DFT results

| crystal | symmetry | system | functional | result |
|---|---|---|---|---|
| Ca6BiSiN2 | Fm-3m | - | AM05 | density of states within about 0.2 eV of the Fermi energy 0.501 states/eV per atom |
| Hf3ZrO8 | Amm2 | +1.6% isotropic strain within the (001) plane | HSE06@PBE | computed direct gap Eg,dir 6.200 eV |
| InBNP | P-6m2 | - | rev-vdW-DF2 | formation enthalpy 1.9 eV atom⁻¹ |
| WMoCo6 | P-6m2 | - | MACE-MPA-0 (machine-learned potential) | softest optical mode frequency at q = 0 (negative if unstable) 119.7 cm⁻¹ |